| compound | space group | case | theory | remark | result |
|---|---|---|---|---|---|
| Sc2Pt2Ga (100) surface | Immm | 4.2 Å thick layer | HSE | - | WF 3.91 eV |
| SrAuBi (11-20) surface | P-6m2 | 7.2 Å thick layer | HSE | doubtful: it includes the strain energy of another functional's geometry | surface energy γ 0.57 J m-2 |
| Sc2AgAl2 | P4/mbm | point defect Pt_Ag, site fraction 1/6 | r²SCAN | - | lattice parameter a 6.701 Å; c 4.326 Å; ⟨dNN⟩ (dopant site, 4-fold coordination) 2.550 Å; relative variation of the volume per atom -0.952 % |
| HfTiSi | P31m | Sc substituting for Ti, 1 in 9 | GGA-PBEsol | - | average DOS within approximately ±0.4 eV of the Fermi level 0.732 states/eV per atom |
| SrPtNiGa2 | Cmme | point defect Cu_Ni, site fraction 1/6 | r²SCAN | - | lattice parameter a 6.148 Å; cell parameter along the b axis 6.149 Å; c 9.974 Å; ⟨dNN⟩ (dopant site, 4-fold coordination) 2.457 Å; relative variation of the volume per atom 0.507 % |
| LaAu2ZnGa2 | P-3m1 | (11-20) surface, 8.8 Å film | HSEsol | doubtful: it includes the strain energy of another functional's geometry | surface energy γ 1.17 J m-2 |
| Mg2Sc2Ir4B | I4/mmm | point defect Cd_Mg, site fraction 1/8 | GGA-PBEsol | - | substitution energy E_sub 0.75 eV |
| TlAt (001) surface | Fm-3m | 10.5 Å thick layer | PBEsol+SOC | - | calculated minimum vertical band gap 0.877 eV |
| Sc3Ag2RhGe3 | Amm2 | - | r²SCAN | doubtful: the cell and its end members may not have kept one structure | E_mix (ref. ScRhGe and ScAgGe, both P-62m) 28.89 meV atom⁻¹ |
| Ru2Al3 | I4/mmm | - | DFT-LDA | - | average DOS within approximately ±0.4 eV of the Fermi level 0.345 states/eV per atom |
| Hf3Zr2Se10 | - | nanosheet | r2SCAN+D3(BJ)-ATM | - | electron affinity 5.05 eV |
| BaY3Ru | - | film with its surfaces parallel to the (001) planes, thickness: approx. 13 Å, indexing: ordered cell | r²SCAN | - | average DOS within approximately ±0.2 eV of the Fermi level 0.997 states/eV per atom |
| TiTaMn | - | film with its surfaces parallel to the (110) planes, t ≈ 11 Å, outermost Mn atoms replaced with V | GGA-PBEsol | - | mean distance to the closest neighbouring atom 2.563 Å; thickness d from the bottommost to the topmost atom 8.572 Å; nearest-neighbour distance from a substitution site to the rest of the slab 2.568 Å |
| Ruddlesden–Popper Sr3Ti2O7 | I4/mmm | point defect Ag_Sr (12-fold site), site fraction 1/6 | GGA-PBEsol | - | total spin magnetic moment of the cell 0.936 μB; max. atomic spin moment ms 0.172 μB |
| Au3CuIn (001) surface | P21/c | 8.3 Å thick layer | r2SCAN+SOC | doubtful | average DOS within approximately ±0.2 eV of the Fermi level 0.354 states/eV per atom |
| Hf3Mn2Pd (101) surface | P4/mmm | 9.0 Å thick layer | HSE | - | average DOS within approximately ±0.2 eV of the Fermi level 0.392 states/eV per atom; spin polarization around the Fermi energy -3.41 %; max. atomic spin moment ms 4.507 μB |
| HfNiP | P-6m2 | point defect Cu_Ni, site fraction 1/12 | r²SCAN | - | substitution energy E_sub 0.98 eV |
| Ca4RhPd3 | P4/mmm | - | rev-vdW-DF2 | - | average DOS within approximately ±0.4 eV of the Fermi level 0.404 states/eV per atom |
| PbMn2Cl6 | P-31m | (11-20) surface, 12.9 Å film | r2SCAN+rVV10 | doubtful: the result may have an error that comes from the set-up or the analysis | max. atomic spin moment ms 4.547 μB |
| ZrTiSi2O8 | Cm | point defect Ta_Ti, site fraction 1/4 | r²SCAN | - | substitution energy E_sub 1.38 eV |
| MnFeSi4 | P4/mmm | Ge substituting for Si (next to 4 Mn and 1 Si), 1 in 36 | HSE | - | average DOS within approximately ±0.4 eV of the Fermi level 0.119 states/eV per atom; spin polarization around the Fermi energy 38.23 %; total spin magnetic moment of the cell 7.96 μB; max. atomic spin moment ms 1.318 μB |
| HgZn4STe4 | F222 | - | PET-MAD-S 1.6 (machine-learned potential) | - | mean atomic volume 27.8 Å³/atom |
| SrCa2MgAu4 | R-3m | (10-10) surface, 4.3 Å film | r²SCAN | - | calculated band gap 0.00 eV |
| Mg3Si2 | P4/mbm | - | GGA-PBEsol | - | mean atomic volume 18.9 Å³/atom |